Simulation summary

| Compound | Space group | System | Theory | Result |
|---|---|---|---|---|
| Ni2Al3 | P-3m1 | Fe on Ni's site | RPBE on r2SCAN geometries | local magnetic moment on Fe 0.7 μB |
| orthorhombic MoN | Pnma | diffusion of interstitial Fe, lattice constants b < c < a | PBEsol on r2SCAN geometries | Fe magnetic moment at the saddle point 0.17 μB |